Within rev-vdW-DF2, Rb2SnGeSbBi (Cm) (remark: doubtful: it includes the strain energy of another functional's geometry) is found to have an energy of mixing from Rb2Sn2SbBi and Rb2Ge2SbBi in the P3m1 structure of 6.367 meV/atom.